First-principles data

We ran PBEsol on r2SCAN geometries on Os_Pt in platinum dialuminide (PtAl2) in #225 (remark: not checked against measurements) and found that its Os impurity formation energy, referenced to bulk Os and bulk Pt is 2.25 eV.
When an added Zn atom in a-HfO2 (net charge 0, mean of per-cell minimum-energy sites) is calculated with DD-PBE0 on r2SCAN geometries (remark: not checked against measurements; a learned potential made the glass; the glass settled further in some cells), the insertion energy relative to an isolated Zn atom is 0.73 eV.
We ran optB86b-vdW on r2SCAN geometries on Sc on Al's site in OsAl in Pm-3m (rich limits set by the pure elements or spontaneous vacancies, ignoring other compounds) (remark: not checked against measurements) and found that its solution energy of Sc under Os-rich conditions, relative to bulk Sc is -0.71 eV and its solution energy of Sc under Al-rich conditions, relative to bulk Sc is 0.03 eV.
We ran r²SCAN on Y on Mo's site in Mo3Si in Pm-3n (rich limits set by the pure elements or spontaneous vacancies, ignoring other compounds) (remark: not checked against measurements) and found that its solution energy of Y under Mo-rich conditions, relative to bulk Y is 1.77 eV and its solution energy of Y under Si-rich conditions, relative to bulk Y is 1.33 eV.
We ran RPBE on r2SCAN geometries on Ge on Si's site in RhSi in Pnma (rich limits set by the pure elements or spontaneous vacancies, ignoring other compounds) (remark: not checked against measurements) and found that its solution energy of Ge under Rh-rich conditions, relative to bulk Ge is -0.95 eV and its solution energy of Ge under Si-rich conditions, relative to bulk Ge is 0.63 eV.
When Fe_N in Ta4N5 in #87 (lowest-energy inequivalent site, rich limits bounded by the elemental phases or spontaneous vacancy formation, competing compounds not considered) is calculated with RPBE on r2SCAN geometries (remark: not checked against measurements), the solution energy of Fe under Ta-rich conditions, relative to bulk Fe is 1.26 eV and the solution energy of Fe under N-rich conditions, relative to bulk Fe is 2.67 eV.
We ran r²SCAN on Pt_i in Ti2AlN in #194 (remark: not checked against measurements) and found that its dissolution energy of Pt, referenced to bulk Pt is 0.14 eV.
When one triplet O2 molecule in amorphous TiO2 (at one cell's lowest site, centred 1.81 Å from the nearest atom of the undisturbed glass, closest contact O to O 2.44 Å) is calculated with r2SCAN on r2SCAN+rVV10 geometries (remark: not checked against measurements; a learned potential made the glass; bonds of the glass change; the search can miss sites where the gas takes an electron or reacts), the solution energy (relative to the free gas, negative if bound) is 0.84 eV.
When Au_Al in rhodium aluminide (RhAl) in #221 (element-rich limits at μ_i = μ_i(pure element) or where a vacancy formation energy reaches zero, other compounds neglected) is calculated with optB86b-vdW on r2SCAN geometries (remark: not checked against measurements), the solution energy of Au under Rh-rich conditions, relative to bulk Au is 0.27 eV and the solution energy of Au under Al-rich conditions, relative to bulk Au is 2.00 eV.
We ran r²SCAN on an added Be atom in a-Pd80Si20 (initially placed in the largest voids and relaxed, averaged over sites) (remark: not checked against measurements; a learned potential made the glass) and found that its dissolution energy relative to bulk Be is -0.68 eV and its E_sol at the saddle point of the easiest hop, referenced to bulk Be is -0.04 eV.
When Cl trapped at a vacancy of N in Nb4N3 in I4/mmm (the lowest of the inequivalent N sites, Cl next to 6 Nb and 8 N, including the vacancy's formation, Cl taken from HCl with release of H2, removed N referred to the pure element) is calculated with RPBE on rescaled r2SCAN geometries (remark: not checked against measurements), the solution energy E_sol excluding zero-point energy is 4.93 eV and the zero-point-corrected dissolution energy (zero-point term from r²SCAN) is 4.95 eV.
When B_i in ruthenium dioxide (RuO2) in #136 (energetically favored site, boron surrounded by 4 O, supplied by B2H6 decomposition giving off H2) is calculated with RPBE on rescaled r2SCAN geometries (remark: not checked against measurements; run without spin, though r2SCAN would give the crystal moments), the solution energy E_sol excluding zero-point energy is -1.54 eV and the zero-point-corrected dissolution energy (zero-point term from r²SCAN) is -1.82 eV.
We ran r²SCAN on O_i in tungsten mononitride (WN) in #221 (most stable site, O replaces N and kicks it off its lattice site, O bonded to 4 W, displaced N off-lattice, O from H2O releasing H2) (remark: not checked against measurements; the lowest interstitial has a host atom off its site, which may take a high barrier to reach; in the undisturbed crystal it would dissolve less, bind to vacancies much more strongly and perhaps move faster) and found that its solution energy E_sol excluding zero-point energy is 0.34 eV and its ZPE-corrected solution energy is 0.12 eV.
We ran HSE06 on r2SCAN geometries on an added Au atom in a-InGaZnO4 (q = +2 e, Fermi level in mid-gap, arithmetic mean over the global-minimum sites of the cells) (remark: not checked against measurements; a learned potential made the glass; charge or spin leaves the guest in some cells; an electronic state is unsure) and found that its insertion energy relative to an isolated Au atom is -1.82 eV.
When B_i in dititanium nitride (Ti2N) in #136 (lowest-energy site, α-rhombohedral B reference) is calculated with RPBE on rescaled r2SCAN geometries (remark: not checked against measurements), the solution energy E_sol excluding zero-point energy is 0.59 eV.
When an added Co atom in a-Na2Si2O5 (q = -1 e, Fermi level in mid-gap, arithmetic mean over the global-minimum sites of the cells) is calculated with r²SCAN (remark: not checked against measurements; a learned potential made the glass), the dissolution energy relative to bulk Co is 4.17 eV and the insertion energy relative to an isolated Co atom is -0.45 eV.